r2SCAN+rVV10 gives a vertically stacked bilayer of HfSSe over HfS2 (HfSSe ordered Se-Hf-S from below) in AbC BcA stacking (bottom-up stacking notation, uppercase anions, strained into a commensurate 1×1 cell) (remark: not checked against measurements) a ΔE_stack vs. AbC AbC of 20.22 meV per unit cell, an interlayer spacing d (between the facing atomic planes) of 3.217 angstrom, a ΔV (top vacuum − bottom vacuum) of 52.3 mV, an ω_shear (rigid layers) of 10.4 cm^-1, a rigid-layer breathing mode frequency of 28.6 cm^-1 and a Δne transferred from the lower to the upper layer of -0.54 ×10¹² cm⁻².
DFT (LDA) predicts that PtSSe (S/Pt/Se, bottom to top) atop monolayer ZrS2, AbC CaB stacking (bottom-up stacking notation, uppercase anions, strained into a commensurate 1×1 cell) (remark: not checked against measurements) has a ΔE_stack vs. AbC AbC of 106.46 meV per unit cell, an interlayer spacing d (between the facing atomic planes) of 3.402 angstrom and a ΔV (top vacuum − bottom vacuum) of 860.0 mV.